## Mn2 Os1 Si1 in F-43m, No. 216
PBEsol+DMFT results
remark: not the ground state
largest lasting moment of a d shell in the paramagnet: 2.916 μB
largest instantaneous moment of a d shell: 3.210 μB

## Ca2 Cu1 O4 Zn1 in P4/mmm, No. 123
PBEsol+DMFT results
remark: doubtful: the run may have ended in a false, metastable or unconverged electronic or spin state
largest lasting moment of a d shell in the paramagnet: 0.385 μB
largest instantaneous moment of a d shell: 0.847 μB
mass enhancement of the quasiparticles: 3.417

## Al2 Fe1 Ir3 in P-3m1, No. 164
PBEsol+DMFT results
largest lasting moment of a d shell in the paramagnet: 2.839 μB
largest instantaneous moment of a d shell: 2.987 μB

## Fe1 Hf2 Mn3 in R-3m, No. 166, +2% uniaxial strain along [0001], other dimensions held
PBEsol+DMFT results
largest lasting moment of a d shell in the paramagnet: 0.822 μB
largest instantaneous moment of a d shell: 2.183 μB
mass enhancement of the quasiparticles: 1.852

## C3 Si2 V1 in P3m1, No. 156
PBEsol+DMFT results
largest lasting moment of a d shell in the paramagnet: 0.301 μB
largest instantaneous moment of a d shell: 1.704 μB
mass enhancement of the quasiparticles: 1.237

## Cu2 S1 Te1 in P-4m2, No. 115, +0.8% biaxial strain in the (100) plane
PBEsol+DMFT results
largest lasting moment of a d shell in the paramagnet: 0.012 μB
largest instantaneous moment of a d shell: 0.425 μB
mass enhancement of the quasiparticles: 1.010

## Bi1 Co1 In2 Sn1 in P3m1, No. 156
PBEsol+DMFT results
largest lasting moment of a d shell in the paramagnet: 0.248 μB
largest instantaneous moment of a d shell: 1.385 μB
mass enhancement of the quasiparticles: 1.302

## Ba2 S2 Se2 V1 in I4/mmm, No. 139, on the lattice of Ba2TaS2Se2
PBEsol+DMFT results
largest lasting moment of a d shell in the paramagnet: 0.986 μB
largest instantaneous moment of a d shell: 1.968 μB
mass enhancement of the quasiparticles: 1.747

## Fe1 Ge3 La1 in I4mm, No. 107
PBEsol+DMFT results
largest lasting moment of a d shell in the paramagnet: 0.254 μB
largest instantaneous moment of a d shell: 1.721 μB
mass enhancement of the quasiparticles: 1.268

## V2Mn3Al in Cmmm, +1.6% uniaxial strain along [100]
PBEsol+DMFT results
largest lasting moment of a d shell in the paramagnet: 1.105 μB
largest instantaneous moment of a d shell: 2.305 μB
mass enhancement of the quasiparticles: 2.201

## Co2 La1 Ru1 in C2/m, No. 12
PBEsol+DMFT results
largest lasting moment of a d shell in the paramagnet: 0.652 μB
largest instantaneous moment of a d shell: 1.583 μB
mass enhancement of the quasiparticles: 1.886

## Ir1 Ru1 W2 in I4/mmm, No. 139
PBEsol+DMFT results
largest lasting moment of a d shell in the paramagnet: 0.084 μB
largest instantaneous moment of a d shell: 1.518 μB
mass enhancement of the quasiparticles: 1.050